Crystal & Symmetry & System & Method & Remark & Result \\
\hline
ordered Hf$_{0.5}$Zr$_{0.5}$O$_{2}$ & Pc & oxygen–zirconium divacancy (V$_\text{O}$–V$_\text{Zr}$), 2Hf+1Zr-coordinated O site (mean 2.11 Å), net spin polarization 0 μB in the +2 charge state and 1 μB in the +1 charge state, +2 state taken in its metastable configuration & DFT-r2SCAN & a lower electronic state was found; one charge would lose its carrier to a band & ΔQ (+2/+1) 3.66 amu^½ Å; largest atom displacement on changing charge state, +2/+1 0.60 angstrom \\
the reaction 22/7 Mo5Si3(s) + Mo(C6H6)2(g) → 33/7 MoSi2(s) + 12 MoC(s) + 6 H2(g) & - & - & r2SCAN+rVV10//rev-vdW-DF2 & this method missed its lab check, putting depositions too far uphill & electronic reaction energy ΔE$_{r}$ -3.21 eV; Gibbs reaction energy at 200 °C, all gases at 1 bar each -6.88 eV; Gibbs reaction energy at 300 °C, all gases at 1 bar each -7.31 eV; Gibbs reaction energy at 400 °C, all gases at 1 bar each -7.78 eV \\
amorphous InGaZnO_x (In/Ga/Zn molar ratio 4/1/1) & - & O atom (neighbours Zn at 2.00 Å (which has 4 O), In at 2.14 Å (5 O), In at 2.15 Å (5 O), In at 2.36 Å (6 O)), pristine, quenched model 6, 1 eV broadening, energies calibrated against the measured ZnO peak & LAK with a full core hole on r2SCAN geometries & such values missed their lab check; a learned potential made the glass & X-ray absorption onset E$_{onset}$ at the O K edge (0.25 Mb criterion) 531.76 eV; spectral centroid E$_{c}$ of the oxygen K-edge absorption in the range 528 to 548 eV 537.90 eV; energy of the 1st of 2 peaks in the oxygen K-edge X-ray absorption spectrum 534.1 eV; absorption peak position E$_{peak}$ at the O K edge (peak 2 of 2) 537.8 eV \\
(110) face of rutile TiO$_{2}$ without adsorbates & - & ligand transfer O* + BF3 → O-BF2* + F*, which hands F to a top Ti atom (originally bonded to 5 O), lateral cell area of 1.15 nm² & ωB97M-V//r2SCAN+rVV10 & not checked against measurements; sensitive to the slab's thickness & adsorption energy before reaction (negative if bound) -1.05 eV; E(product) − E(separated reactants) -1.58 eV; energy of reaction at the most stable site found, referenced to the separated reactants -1.63 eV \\
clean (-111) surface of HfO$_{2}$ in the monoclinic phase & - & gain peak (mostly the rock of CH3 bonded to N; the lower in wavenumber of 2 such) in the infrared difference spectrum (after less before, reacting groups only, field normal to the surface, 20 cm-1 line width) of the step SiMe3(NMe2) → SiMe3* + NMe2*, lateral cell size 1.3 nm² & r2SCAN+rVV10 & not checked against measurements; the product may have lower forms & infrared intensity per cell of a single line as high as the gain peak 3.3 km/mol \\
gaseous TaOF & - & name: fluorooxotantalum & binary-encounter-Bethe (BEB) theory on G0W0 levels//ωB97X-D3(BJ) & not checked against measurements; spin-contaminated & total ionization cross section at an incident electron energy of 10 eV 0.425 Å²; total ionization cross section at an incident electron energy of 12 eV 0.904 Å²; total ionization cross section at an incident electron energy of 15 eV 1.79 Å²; total ionization cross section at an incident electron energy of 20 eV 3.39 Å²; total ionization cross section at an incident electron energy of 30 eV 5.49 Å²; total ionization cross section at an incident electron energy of 50 eV 7.18 Å² \\
bond-breaking attack by aqueous HF, with H$_{3}$O⁺ present, on the Al–O bond of the Al-silicate model cluster Al(OH)$_{2}$(H$_{2}$O)–OSi(OH)$_{3}$ & - & extra explicit H2O: 3, etchant: 1 mol/L, preassociated, pathway: metal binds incoming ligand first & DLPNO-CCSD(T)/CBS//B3LYP-D4 plus ωB97M-V/SMD solvation & this method missed its lab check; the metal has fewer neighbors than in many solids, so may react far more easily than its film; the metal may hold too few waters; ωB97M-V's barriers on metals are below measured ones; forms with a further bridge, which can be much lower, were left out & Gibbs free energy of activation ΔG‡ at 25 °C for the greatest climb from the reactants or any previously reached minimum 69.6 kJ/mol; log10 of the per-bond transition state theory rate in s⁻¹ at 25 °C with 1 M preformed etchant complex 0.6 \\
the reaction CH3CH2CH2* → CH3CHCH2* + H* on Sc/Si-terminated ScSi(010) (axes c < a < b) & - & - & harmonic transition-state theory on optB88-vdW//rev-vdW-DF2 & the same calculation in rev-vdW-DF2 missed its lab check on barriers & log₁₀ of the forward rate constant k$_{f}$ (s⁻¹) at 200 °C 6.6; log₁₀ of the forward rate constant k$_{f}$ (s⁻¹) at 300 °C 7.8; log₁₀ of the forward rate constant k$_{f}$ (s⁻¹) at 400 °C 8.7; base-10 logarithm of the per-site reverse rate constant in s⁻¹ at 300 °C and unit coverages 9.7 \\
o-HfO$_{2}$ (Pca2_1) anion-doped with Se on 1.56% of the anion sublattice & - & unstressed Hf$_{32}$O$_{63}$Se supercell, single-domain, long axis labelled 1, positive 3 along the polarization relative to the fluorite parent phase & DFT-HSE06 & not checked against measurements & piezoelectric tensor component e$_{33}$ -1.39 C/m²; piezoelectric tensor component e$_{31}$ -1.91 C/m²; piezoelectric tensor component e$_{32}$ -1.48 C/m²; piezoelectric tensor component e$_{15}$ -0.33 C/m²; piezoelectric tensor component e$_{24}$ 0.57 C/m² \\
α-cristobalite SiO$_{2}$(101) slab with single (Q3) silanols at a coverage of 4.9 nm⁻² & - & S atom (in HNiS; bonded to H and Ni; accepting an H bond from O) of the adsorbed product of the step O-Ni(C5H5)* + H2S → O-Ni(SH)* + CpH (earlier: NiCp2 binds at O-H and loses Cp as CpH), coverage 0.61 × 10¹⁴ cm⁻² & PBEsol ΔSCF on r2SCAN+rVV10 geometries & not checked against measurements; the product may have lower forms & ΔBE(S 2p3/2) vs. gas-phase H$_{2}$S (reference S bonded to 2 H) -1.62 eV \\
Ge & Fd-3m & Se substituting for Ge at the Lomer dislocation, Burgers vector 1/2⟨110⟩, line along ⟨110⟩, glide plane (001), core structure: 5/7 ring, one defect per 16.1 Å of line & DFT-r2SCAN & the crystal between the cell's cores is strongly sheared & nearest-neighbor distance of Se at the dislocation core, charge state +2 2.47 angstrom; Loewdin partial charge of the selenium atom at the dislocation core, for overall defect charge +2 0.13 e; distance of the lowest-energy site from the dislocation core centre, charge state +2 4.6 angstrom; excess Voronoi volume, in the undecorated dislocation core, of the lowest-energy site for defect charge +2 -10.7 % \\
the gas-phase ion-pair formation e⁻ + Zr(OMe)4(OMe2) → Zr(OMe)4⁻ + Me2O⁺ + e⁻ & - & - & ωB97M-V//ωB97X-D3(BJ) & not checked against measurements & thermochemical reaction threshold ΔE(0 K) 10.73 eV \\
C$_{2}$H$_{5}$ on I-precovered Mo(110) (5.3 I/nm²) & - & simulation cell of 1.12 nm² in the surface plane & rev-vdW-DF2 & this method missed its lab check on clean surfaces & E$_{f}$ (vs. CH$_{4}$(g), H$_{2}$(g)) 1.23 eV; change in E$_{ads}$ with respect to the pristine surface (positive = less strongly bound) 0.83 eV \\
amorphous InGaZnO_x (In/Ga/Zn molar ratio 1/2/1) & - & Ga atom (neighbours O at 1.86, 1.87 and 1.90 Å; H at 1.56 Å; nearest metal Ga at 2.99 Å; 1.56 Å from the defect) at interstitial H (charge -1; as H on metal; nearest metals Ga at 1.6 Å, Zn at 2.2 Å, Zn at 2.6 Å, Ga at 3.1 Å and Ga at 3.2 Å) & HSE06 on r2SCAN geometries & such values missed their lab check; a learned potential made the glass; usually not the lowest form at this charge; includes a lasting rearrangement of the glass & NQCC C_Q for Ga-71 -20.4 MHz; quadrupolar asymmetry parameter η$_{Q}$ 0.67 \\
Cl_O in amorphous In-Ga oxide (In:Ga = 1:5) & - & - & HSE06 (relaxed in HSE06) & a learned potential made the glass; not checked against measurements; some of its traps are shallow in r2SCAN, and may ionise in a larger cell & σ[ε(+1/-1)], site-to-site 0.34 eV \\
gaseous Cu(MeCp)2 & - & name: bis(methylcyclopentadienyl)copper & ωB97X-D3(BJ) & - & Cu Hirshfeld charge 0.48 e; least positive Hirshfeld charge on one methylcyclopentadienyl ligand -0.29 e; most positive Hirshfeld charge on one methylcyclopentadienyl ligand -0.18 e; Hirshfeld spin on Cu 0.30; lowest Hirshfeld spin population on one methylcyclopentadienyl ligand 0.22; highest Hirshfeld spin population on one methylcyclopentadienyl ligand 0.48 \\
interstitial N$_{2}$ in a-InGaZnO with In:Ga:Zn = 1:1:4 & - & averaged over void-adjacent sites & HSE06 (relaxed in HSE06) & a learned potential made the glass; not checked against measurements; a lower hop is often missed; one hop doesn't show how mobile it is & minimum energy barrier for one N$_{2}$ hop to another site at charge 0 1.79 eV \\
amorphous In-Ga-O with In:Ga = 1:2 & - & O atom (bonded to 3 Ga; 2.71 Å from the defect) at an O vacancy (charge 0; the missing O was bonded to 2 In and 2 Ga; nearest metals In at 1.8 Å, Ga at 2.1 Å, Ga at 2.1 Å, In at 2.6 Å and Ga at 3.3 Å) & LAK on r2SCAN geometries & such values missed their lab check; a learned potential made the glass & nuclear quadrupole coupling constant C_Q of ¹⁷O 6.15 MHz \\
reaction 1/8 [Al(N(CH3)2)3]2(g) + Cu(P(CH3)3)Cp(g) + 1/4 H2(g) → Cu(s) + 1/4 Al(N(CH3)2)2Cp(g) + 3/4 CpH(g) + P(CH3)3(g) + 1/4 CH3NCH2(g) & - & - & RPBE//rev-vdW-DF2 & this method missed its lab check, putting depositions too far uphill & electronic reaction energy ΔE$_{r}$ 0.07 eV; Gibbs reaction energy at 200 °C, all gases at 1 bar each -0.60 eV; Gibbs reaction energy at 300 °C, all gases at 1 bar each -0.73 eV; Gibbs reaction energy at 400 °C, all gases at 1 bar each -0.85 eV \\
monoclinic ZrO2 & P21/c & interstitial N, net spin 0 μB at charge +3 and 1 μB at charge +2 & DD-r2SCAN & - & (3+/2+) level relative to the valence band maximum 1.38 eV; (3+/2+) level's depth below the conduction band minimum 4.63 eV \\
BN & F-43m & Be-C pair (Be$_\text{B}$–C$_\text{N}$), charge -1, spin 1/2, about C3v symmetry, nucleus: B with 1 C at 1.55 Å and 3 N at 1.57 to 1.59 Å, 1.55 Å from the atom with the most spin, mean of 3 alike & r2SCAN on HSE06 geometries & - & ¹¹B quadrupolar coupling constant C$_{Q}$ -1.59 MHz; spin density integrated over the atom's Voronoi cell 0.002 electrons \\
second transition state in the aqueous cleavage of the Si-As bond of SiF3-AsH2 (a cluster model of arsenic-doped silicon) by HF & - & 3 further explicit waters, etchant at 1 mol/L, associative path; at this point: Si-O forms & B3LYP-D4/C-PCM & - & length of the Si–As bond to the leaving group 2.410 angstrom; imaginary frequency magnitude 65 1/cm; forming Si–O bond distance 2.726 angstrom; angle of the bond being formed to the leaving-group bond 79 ° \\
single interstitial Sn atom in a-La$_{2}$O$_{3}$ & - & total cell charge 0, mean over cells of the lowest-energy site & DFT-r2SCAN & this method missed its lab check; a learned potential made the glass & NN distance around Sn 2.10 angstrom \\
first transition state in the aqueous cleavage of the Si-C bond of Si(OH)3-CH2Si(OH)3 (a cluster model of SiC or SiCO) by water & - & 3 further explicit waters, in pure water, associative path; at this point: Si-O forms and 2 H transfers & B3LYP-D4/C-PCM & - & length of the Si–C bond to the leaving group 1.898 angstrom; imaginary frequency magnitude 616 1/cm; forming Si–O bond distance 1.820 angstrom; angle of the bond being formed to the leaving-group bond 92 ° \\